DFT results

* Bi2O2(SO4) (C2/c), (100) surface: band alignment in G0W0 (on r²SCAN's bands) G0W0 ionization potential 6.08 eV, depth of the G0W0 quasiparticle conduction band edge below the vacuum level 1.51 eV
* Mg5Li3GeSb3 (No. 160): DFT-HSE06 calculated bandgap energy 1.17 eV
* Bi6Sr4O19 (No. 197), sodium in an interstitial position (Na_i): DFT-r2SCAN change in cell volume induced by one extra sodium atom 12.3 Å³, change in total magnetic moment of the cell on adding one Na atom 0.00 μB
* Hf7AuO16 (No. 1): DFT-r2SCAN E_f -3.19 eV atom⁻¹
* half-Heusler PtMgSb (No. 216): r²SCAN+rVV10 mean atomic volume 20.6 A^3/atom
* ScSiSe3 (No. 162): DFT-r2SCAN shear modulus 15 GPa, E-modulus 36 GPa
* L12 AgPt3(211) slab: DFT-r2SCAN surface energy 1.67 J m⁻²
* Ag4Ga3CrS8O32 (No. 12): r²SCANh calculated bandgap energy 3.91 eV
* Hf3ZnN (Cmcm), interstitial C: DFT-r2SCAN binding energy Eb of one inserted C atom 0.06 eV, change in cell volume induced by one extra carbon atom 6.3 Å³, change in total magnetic moment of the cell on adding one C atom 0.00 μB
* Sc2Ir5BeB2 (P4/mbm): DFT-r2SCAN Wulff shape elongation 1, degree of flatness of the equilibrium particle shape 1.06, surface area fraction of the dominant form on the equilibrium crystal shape 34 %, average surface energy of the equilibrium crystal shape 2.46 J m⁻², formation energy of a 5 nm nanoparticle -0.643 eV atom⁻¹, Wulff crystal sphericity 0.96
* ZnNi8Si2(101) slab (No. 71), spin polarization neglected: DFT-r2SCAN surface energy 2.32 J m⁻²
* rhodium diarsenide (No. 14), start: r²SCAN: G0W0 from r²SCAN minimum direct gap from r²SCAN-based G₀W₀ 0.87 eV, energy of the minimum direct gap above Eg in r²SCAN-based G₀W₀ 0.11 eV [lab value: optical gap 1.15 eV (300 K, direct)]
* SmCrO3 (Pnma): DFT-r2SCAN (remark: 4f moments left out) net magnetization 0.00 Bohr magnetons per atom
* MnDy2BaO5 (No. 62): r²SCAN+U shear modulus 67 GPa, E-modulus 173 GPa
* wollastonite (CaSiO3) (P-1): DFT-r2SCAN ε_STH − ε_VBM 2.56 eV, self-trapping energy EST of a hole 1.133 eV
* MnZn3Hg8Se12 (No. 1): r²SCAN+rVV10 mean atomic volume 26.8 A^3/atom
* Ni2Pt3 (P-1), (100) surface: DFT-r2SCAN surface energy 1.71 J m⁻²
* ZrPbO4(111) slab (No. 13), on: cation: DFT-r2SCAN (remark: with the H2O split) H2O adsorption energy at a metal or metalloid cation site -1.62 eV, relative energy of adsorption ΔEad(H2O) − ΔEad(NH3) at a surface metal or metalloid ion 0.00 eV
* Ni2PrGeP (No. 129): DFT-r2SCAN E_f -0.84 eV atom⁻¹
* CaZrGeO5 (P-1): DFT-r2SCAN E_f -2.98 eV atom⁻¹
* MgCs2Br4 (No. 62): DFT-r2SCAN r2SCAN-calculated ε_inf 2.70
* Ga24Zn23CdO24N24 (No. 8): DFT-HSE06 calculated bandgap energy 1.70 eV
* ZnCu2Ce2(110) slab (No. 12): DFT-r2SCAN surface energy 0.95 J m⁻²
* Pd5SnSi (P4/mmm), (001) surface: DFT-r2SCAN adsorption energy of the undissociated H2S molecule with the r²SCAN meta-GGA -0.66 eV